GGA-PBEsol gives Al3GaO6 in R-3 (R-3 order with 50% unlike pairs) an energy relative to the ordered R3 structure of 3.130 meV atom⁻¹.
r²SCAN gives ordered In0.5Ga1.5O3 in R-3, #148 (R-3 chemical order, 12% hetero-pairs) (remark: doubtful: it includes the strain energy of another functional's geometry) an energy relative to the ordered R3 structure of 3.423 meV atom⁻¹.
GGA-PBE predicts that In3GaO6 in R-3 (R-3 order with 12% unlike pairs) has an energy relative to the ordered R3 structure of 6.968 meV atom⁻¹.
r²SCAN gives the scandium aluminum oxide ScAl3O6 in R32, #155 (R32 chemical order, 50% hetero-pairs) (remark: doubtful: it includes the strain energy of another functional's geometry) an energy relative to the ordered R3 structure of 40.87 meV atom⁻¹.
GGA-PBE predicts that Ga3AlO6 in R32 (R32 order with 38% unlike pairs) (remark: doubtful: it includes the strain energy of another functional's geometry) has an energy relative to the ordered R3 structure of 1.719 meV atom⁻¹.